DFT results

Q: What does r2SCAN give for PdBaAs2(010) (space group Cmcm) (As-terminated, with Ba beneath)?
A: The vacuum work function is 4.45 eV.

Q: What does r2SCAN give for Fe4MnSiB2(001) (space group I4/mcm) (terminated by 2 Fe, with MnB2 beneath)?
A: The vacuum work function is 4.17 eV.

Q: What does r2SCAN give for Rh2ScGe(101) (space group I4/mmm) (Sc-terminated, with Rh beneath)?
A: The vacuum work function is 2.73 eV.

Task: estimate the r2SCAN result for ordered In0.5Ga0.5O(0001) (space group R-3m) (terminated by a half layer of In, with O beneath).
Answer: vacuum work function 3.94 eV

Q: What does r2SCAN give for Ga2Nb3(211) (space group P4/mbm) (Nb-terminated, with 2 Ga beneath)?
A: The vacuum work function is 4.41 eV.

Q: What does r2SCAN give for the (111) surface of Y3InO (space group Pm-3m) (ending in O over Y3In)?
A: The vacuum work function is 4.03 eV.

Task: estimate the r2SCAN result for Mn6YGe6(0001) (space group P6/mmm) (terminated by 2 Ge, with Ge beneath).
Answer: vacuum work function 5.07 eV

Q: What does r2SCAN give for ZnCu2Zr(111) (space group Fm-3m) (Zr-terminated, with Cu beneath)?
A: The vacuum work function is 2.82 eV.

Q: What does r2SCAN give for GaFe6Ge(100) (space group P4/mmm) (terminated by 4 Fe, with Fe2GaGe beneath)?
A: The vacuum work function is 4.67 eV.

Q: What does r2SCAN give for Nb5B6(021) (space group Cmmm) (terminated by a half layer of Nb, with Nb, Nb, Nb and Nb beneath)?
A: The vacuum work function is 3.91 eV.

Q: What does r2SCAN give for Al2Ga2La(101) (space group I4/mmm) (La-terminated, with Al beneath)?
A: The vacuum work function is 2.29 eV.

Task: estimate the r²SCAN+rVV10 result for the (100) surface of Ag3TiSe4 (space group P-43m) (ending in half a plane of Ag over 2 Se).
Answer: vacuum work function 5.12 eV

Task: estimate the r2SCAN result for In2HgCu2S5(100) (space group Cm) (terminated by a half layer of HgS, with In beneath).
Answer: vacuum work function 5.00 eV

Q: What does r2SCAN give for ZnPd3Sr3(100) (space group Cmcm) (ZnPd3Sr3-terminated, with ZnPd3Sr3 beneath)?
A: The vacuum work function is 2.81 eV.

Task: estimate the r²SCAN+rVV10 result for NiNbTe5(021) (space group Cmcm) (Te-terminated, with Nb (out of NbTe) and Te beneath).
Answer: vacuum work function 4.82 eV

Task: estimate the r2SCAN result for Rh2CrTe4(001) (space group C2/m) (Te-terminated, with Cr beneath).
Answer: vacuum work function 5.06 eV